[DFT-PBE] Ni6CuIn2Au3 (space group Pmm2): theoretical band gap = 0.00 eV
[DFT (LDA)] Ni4As3Bi(100) surface (space group Imm2), slab thickness = 9.2 Å: theoretical band gap = 0.00 eV